Pb3Sn2GeP6 (P31m) | DFT (r2SCAN) (remark: doubtful: it includes the strain energy of another functional's geometry) | ΔE_mix vs. P3m1 PbSnP2 and P3m1 PbGeP2: -3.975 meV/atom
Pb3SnGe2P6 (P31m, no. 157) | MACE-MPA-0 (machine-learned potential) (remark: doubtful: it includes the strain energy of another functional's geometry) | ΔE_mix vs. P3m1 PbSnP2 and P3m1 PbGeP2: -9.405 meV/atom